{"compound": "CaCuO₂", "space_group": "P4/mmm", "system": "substitutional selenium impurity at the oxygen site, 1-in-16 replacement", "method": "SevenNet-l3i5 (machine-learned potential)", "remark": "doubtful", "substitutional energy [eV]": 3.84}
{"compound": "A15 InNb₃", "system": "substitutional aluminum impurity at the indium site, 1-in-8 replacement", "method": "GGA-PBEsol", "density of states N(E) averaged over approximately EF ± 0.4 eV [states/eV per atom]": 1.286}
{"compound": "Cs₂Pt₃S₄", "space_group": "Fmmm", "system": "substitutional chlorine impurity at the sulfur site, 1-in-16 replacement", "method": "HISS", "calculated electronic gap between occupied and empty levels [eV]": 1.139, "total magnetization of the cell [Bohr magnetons]": 1, "max. atomic spin moment ms [Bohr magnetons]": 0.215}
{"compound": "Al₅Cu₃(100) slab", "space_group": "C2/m", "system": "13.9 Å thin film", "method": "GGA-PBEsol", "work function φ [eV]": 4.49}
{"compound": "AuCuIn₆La₆Pt₄", "space_group": "P6̄2m", "method": "GGA-PBEsol", "volume [Å3/atom]": 23.3}
{"compound": "Nb₂Si₂Ta", "space_group": "P4/mbm", "system": "neutral silicon vacancy defect, calculated in a cell of 30 atoms", "method": "HSE", "density of states N(E) averaged over approximately EF ± 0.4 eV [states/eV per atom]": 0.360}
{"compound": "C54-titanium disilicide", "system": "substitutional indium impurity at the silicon site, 1-in-24 replacement", "method": "r²SCAN", "a-axis lattice constant [Å]": 4.816, "lattice parameter b [Å]": 8.284, "c-axis length [Å]": 8.585, "mean dopant-site bond length (CN = 10) [Å]": 2.759, "relative change in mean atomic volume [%]": 2.260}
{"compound": "SnSTe", "space_group": "R3m", "system": "Pb substituting for Sn (3-fold site), 1 in 8", "method": "r²SCAN", "density of states N(E) averaged over approximately EF ± 0.4 eV [states/eV per atom]": 0.280}
{"compound": "O₇P₂V", "space_group": "P2₁", "system": "substitutional niobium impurity at the vanadium site, 1-in-4 replacement", "method": "GGA-PBEsol", "density of states N(E) averaged over approximately EF ± 0.4 eV [states/eV per atom]": 0.271, "near-EF spin polarization [%]": 99.71, "total magnetization of the cell [Bohr magnetons]": 4, "max. atomic spin moment ms [Bohr magnetons]": 1.130}
{"compound": "B₃Ir(112̄0) slab", "space_group": "P6₃/mmc", "system": "7.3 Å thin film", "method": "TM", "work function φ [eV]": 5.30}
{"compound": "Se₈Sn₂TiZr", "space_group": "P3m1", "system": "neutral selenium vacancy defect (site 8 of 8), calculated in a cell of 48 atoms", "method": "BEEF-vdW", "remark": "doubtful: the moment doesn't fit the electron count, so bands are partly filled on this k-mesh", "calculated electronic gap between occupied and empty levels [eV]": 0.000}
{"compound": "BaMg₂S₃", "space_group": "Immm", "system": "neutral magnesium vacancy defect, pure-element reservoirs, 30-atom supercell", "method": "r²SCAN", "energy of formation [eV]": 5.87}
{"compound": "Bi₃S₂SbTe₄", "space_group": "Pm", "method": "PET-OMAD-S+D3(BJ) (machine-learned potential)", "bulk modulus K [GPa]": 44}
{"compound": "TiRuP", "space_group": "P31m", "system": "S substituting for P (next to 6 Ru and 3 Ti), 1 in 9", "method": "HSE", "substitutional energy [eV]": 1.30}
{"compound": "chalcopyrite CuGaS2", "space_group": "I-42d", "system": "Ti substituting for Ga, 25% Ti", "method": "PBEsol+U", "remark": "doubtful", "calculated largest gap near EF [eV]": 1.115, "experiment": "undoped CuGaS2 (I-42d): band gap 2.49 eV"}
{"compound": "Sc₂SiZn₃", "space_group": "Fmmm", "method": "HSE", "calculated electronic band gap [eV]": 0.00}